Computed values

NaGdW2O8 [I-4] was studied in r2SCAN meta-GGA (remark: the magnetic order is undecided), where its magnetic moment equals 0.58 μ_B/atom. LuCuO$_2$ [R$\bar{3}$m] was studied in r2SCAN meta-GGA, where its magnetic moment equals 0.00 μ_B/atom. Within r2SCAN+D4, ZrV$_2$S$_4$ [C2/m] is found to have a magnetic moment of 0.00 μ_B/atom. Ba$_2$CaSi$_2$O$_7$ [P$\bar{4}$2$_1$m] was studied in r2SCAN meta-GGA, where its magnetic moment equals 0.00 μ_B/atom. Cs$_2$MgMn$_2$Te$_4$ [P4$_2$/nnm] was studied in r2SCAN meta-GGA, where its magnetic moment equals 0.00 μ_B/atom. Within r2SCAN+rVV10, TlAgSe [P213] is found to have a magnetic moment of 0.00 μ_B/atom. Within optB86b-vdW, LiZrPtIn [F$\bar{4}$3m] is found to have a magnetic moment of 0.00 μ_B/atom. TlFeSe$_2$ [F222] was studied in r2SCAN meta-GGA, where its magnetic moment equals 0.00 μ_B/atom. Within r2SCAN+rVV10, BiCdO2Cl [P4mm] is found to have a magnetic moment of 0.00 μ_B/atom. TiCuAs$_2$ [P4/nmm] was studied in DFT (PBE), where its magnetic moment equals 0.00 μ_B/atom. Within r2SCAN+rVV10, BiMnSe$_2$I [C2/m] is found to have a magnetic moment of 0.00 μ_B/atom. Within HSE06 hybrid DFT, GaAl(BO3)2 [R32] is found to have a magnetic moment of 0.00 μ_B/atom.